Simulation summary

Compound; Space group; Case; Theory; Result
Ti4V2O13; C2/c; -; a learned potential, on a structure that the potential relaxed and DFT didn't; "mean atomic volume of the structure optimised with a machine-learned potential and not with DFT 10.26 Å³/atom; E_f (MLIP energy and geometry, not DFT-relaxed) -2.899 eV/atom; ΔE_MLIP vs. competing phases (MLIP-relaxed, not DFT-relaxed) 21 meV/atom"
Nb2VO4; Pnnm; -; r2SCAN+U; "highest magnetic moment on any atom 2.16 μ_B; lowest energy among non-FM spin configurations, referenced to FM -158 meV per magnetic atom"
Ba2TiO4; P21/c; temperature: 300; Boltzmann equation in the hybrid HSE06; "Tr(κ_ph)/3 at 300 K at the HSE06 level 1.07 W/mK; lattice thermal conductivity along the least conductive direction at 300 K (BTE, HSE06) 0.93 W/mK; anisotropy factor κ_lat(max)/κ_lat(min) at T = 300 K from the BTE with the HSE06 hybrid functional 1.39; HSE06 mean relative line width of the phonon modes at 300 K from the Peierls-Boltzmann equation 5.84 %; off-diagonal fraction κ_OD/κ_L at 300 K from phonon Boltzmann transport at the HSE06 level 35.57 %"
Ti2OTe2; I4/mmm; -; r2SCAN+D4; "modulus of elasticity in shear 29 GPa; elastic modulus (E) 70 GPa"